DFT results

| crystal | space group | system | functional | remark | result |
|---|---|---|---|---|---|
| hexagonal La2MoN2O2 | P-6m2, #187 | at 20 GPa | DFT (LDA) | doubtful | near-Fermi-level density of states (DOS, window half-width ≈ 0.2 eV) 0.512 states/eV per atom; maximum spin magnetic moment on a single atom 0.000 Bohr magnetons |
| cubic W | Im-3m, #229 | -1% biaxial strain in the (110) plane | DFT-PBEsol | - | near-Fermi-level density of states (DOS, window half-width ≈ 0.2 eV) 0.452 states/eV per atom; average band velocity magnitude at EF 8.343 10⁵ m/s; E_strained − E_unstrained 5.378 meV atom⁻¹; average in-plane normal stress (+ tensile, − compressive) -5.779 GPa |
| rutile NbO2 | - | - | DFT (LDA) | - | near-Fermi-level density of states (DOS, window half-width ≈ 0.2 eV) 0.523 states/eV per atom |
| orthorhombic NiGe | Pnma, #62 | - | DFT-PBEsol | - | near-Fermi-level density of states (DOS, window half-width ≈ 0.2 eV) 0.269 states/eV per atom |
| hcp Cu | P63/mmc, #194 | -2.4% biaxial strain in the (11-20) plane | DFT-PBE | - | near-Fermi-level density of states (DOS, window half-width ≈ 0.2 eV) 0.316 states/eV per atom; average band velocity magnitude at EF 9.654 10⁵ m/s; average in-plane normal stress (+ tensile, − compressive) -5.258 GPa |
| cubic CaTaO3 | Pm-3m, #221 | +0.75% uniaxial strain along [110] | DFT-PBE | - | near-Fermi-level density of states (DOS, window half-width ≈ 0.2 eV) 0.227 states/eV per atom |
| cubic BaZrPt4 | F-43m, #216 | - | DFT-PBE | doubtful | near-Fermi-level density of states (DOS, window half-width ≈ 0.2 eV) 0.426 states/eV per atom |
| rhombohedral Hg2PF | R3m, #160 | - | PBE+D3(BJ) | - | near-Fermi-level density of states (DOS, window half-width ≈ 0.2 eV) 0.214 states/eV per atom; average band velocity magnitude at EF 5.247 10⁵ m/s |
| Ca2MnCoO6 | P4/mmm | - | DFT-PBEsol | - | near-Fermi-level density of states (DOS, window half-width ≈ 0.2 eV) 0.589 states/eV per atom; spin polarization near the Fermi level 5.70 %; maximum spin magnetic moment on a single atom 2.378 Bohr magnetons |
| orthorhombic TaNb2N3 | Immm, #71 | - | WC | - | near-Fermi-level density of states (DOS, window half-width ≈ 0.2 eV) 0.458 states/eV per atom |
| antiperovskite Sc3AlC | Pm-3m, #221 | - | DFT-PBEsol | - | near-Fermi-level density of states (DOS, window half-width ≈ 0.2 eV) 0.224 states/eV per atom |
| Hf3Zr2C5 | R-3m | -1% uniaxial strain along [0001] | DFT-PBEsol | - | near-Fermi-level density of states (DOS, window half-width ≈ 0.2 eV) 0.146 states/eV per atom; E_strained − E_unstrained 1.619 meV atom⁻¹; uniaxial stress (+ tensile, − compressive) -4.082 GPa |